DD-PBE0 on HSE06 geometries predicts that a Zn atom occupying a Si lattice site (Zn<sub>Si</sub>) in 4H-SiC (4H polytype, charge 0, spin 1, on the hexagonal site of Si, about Cs symmetry, nucleus: C with 3 Si at 1.84 to 1.87 Å and 1 Zn at 2.08 Å, 3.36 Å from the atom with the most spin, mean of 2 alike) has an isotropic ¹³C hyperfine coupling constant of 16.4 MHz, a dipolar part of the ¹³C hyperfine interaction, (A∥ − A<sub>iso</sub>)/2 of 16.1 MHz and a Voronoi atomic spin population ρ of 0.352 electrons.